DFT results

Cu4Al3 (R-3, no. 148) by r2SCAN meta-GGA => density of states within about 0.4 eV of the Fermi energy 0.172 states/eV per atom, arithmetic mean of the Voigt and Reuss shear moduli 49.01 GPa, Young's modulus (Voigt–Reuss–Hill average) 131.8 GPa, single-crystal elastic constant C11 264.5 GPa, single-crystal elastic constant C12 97.36 GPa, single-crystal elastic constant C13 62.97 GPa
Ta3Nb4C7 (R-3m) by r2SCAN meta-GGA => density of states within about 0.4 eV of the Fermi energy 0.326 states/eV per atom
CaSi2 (I41/amd), Ba substituting for Ca, 1 in 10 by r2SCAN meta-GGA => density of states within about 0.4 eV of the Fermi energy 0.269 states/eV per atom
Ag2GeTe3 (Cm, no. 8), Te(Ge)^0, 30 atoms/cell by DFT (PBEsol) => density of states within about 0.4 eV of the Fermi energy 0.224 states/eV per atom
Ta2Co (I4/mcm, no. 140), Hf(Ta), on 1 of 16 sublattice sites by HSE06 hybrid DFT => density of states within about 0.4 eV of the Fermi energy 0.639 states/eV per atom
Au3Sb2 (R-3m, no. 166), Pb(Sb), on 1 of 14 sublattice sites by optB88-vdW => density of states within about 0.4 eV of the Fermi energy 0.438 states/eV per atom
V2MnMo (P4/mmm, no. 123) by rMS-RPBEl => density of states within about 0.4 eV of the Fermi energy 0.591 states/eV per atom
1T-niobium(IV) sulfide (P-3m1, no. 164) by optPBE-vdW => density of states within about 0.4 eV of the Fermi energy 0.547 states/eV per atom
Zr4PN2 (Cmcm, no. 63), C(N), on 1 of 8 sublattice sites by HSE06 hybrid DFT (remark: doubtful: the cell isn't fully relaxed) => density of states within about 0.4 eV of the Fermi energy 0.337 states/eV per atom
Nb6PtAl (Pm-3, no. 200), Ge(Al), on 1 of 4 sublattice sites by HSE06 hybrid DFT => density of states within about 0.4 eV of the Fermi energy 0.917 states/eV per atom
PdNiGe (P4/nmm), Mg substituting for Ni, 1 in 8 by BEEF-vdW => density of states within about 0.4 eV of the Fermi energy 0.383 states/eV per atom
MgNiAu6 (P4/mmm, no. 123) by DFT (PBEsol) => density of states within about 0.4 eV of the Fermi energy 0.481 states/eV per atom
In5Sn3 (P4/mmm, no. 123), Pb(Sn) (site 1 of 2), Pb doping level: 8.33% by r2SCAN meta-GGA (remark: doubtful) => density of states within about 0.4 eV of the Fermi energy 0.444 states/eV per atom
Sc9In3O2 (P-3m1, no. 164) by HSE06 hybrid DFT => density of states within about 0.4 eV of the Fermi energy 0.748 states/eV per atom
Hf4NiAl (P4/mcc, no. 124) by SOGGA => density of states within about 0.4 eV of the Fermi energy 1.216 states/eV per atom
MoAl5 (C2/c, no. 15) by r2SCAN meta-GGA => density of states within about 0.4 eV of the Fermi energy 0.252 states/eV per atom
Pt5InBi (P4/mmm, no. 123), Pt(Bi)^0, 28 atoms/cell by DFT (PBEsol) => density of states within about 0.4 eV of the Fermi energy 0.607 states/eV per atom
TaIr (Pmma, no. 51), Cu(Ir) (site 1 of 2), on 1 of 12 sublattice sites by DFT-LDA => density of states within about 0.4 eV of the Fermi energy 0.772 states/eV per atom
delta-tungsten mononitride (P-6m2, no. 187), La(W), on 1 of 18 sublattice sites by vdW-DF2 => density of states within about 0.4 eV of the Fermi energy 0.269 states/eV per atom
Cu3SbSe4 (P-43m) by vdW-DF3-opt1 => density of states within about 0.4 eV of the Fermi energy 0.446 states/eV per atom
ordered Ta0.75Nb0.25Ni4Al (P-43m, no. 215) by r²SCAN+rVV10 => density of states within about 0.4 eV of the Fermi energy 0.766 states/eV per atom
HfTaSe2Te2 (P-1, no. 2), Te(Se)^0 (next to 2 Hf and 1 Ta), 24 atoms/cell by vdW-DF-cx => density of states within about 0.4 eV of the Fermi energy 0.480 states/eV per atom
W2Mo (C2/m), Mn substituting for W (next to 6 Mo and 2 W), 1 in 16 by r2SCAN meta-GGA => density of states within about 0.4 eV of the Fermi energy 0.487 states/eV per atom, spin polarization near the Fermi level 9.25 %, total spin moment per cell 2.502 μB, largest single-site spin moment (m_max) 3.354 μB
Mo10B4AsP (I422, no. 97) by HSE06 hybrid DFT => density of states within about 0.4 eV of the Fermi energy 0.519 states/eV per atom, mixing energy relative to Mo5B2P and Mo5B2As in the I4/mcm structure 1.206 meV/atom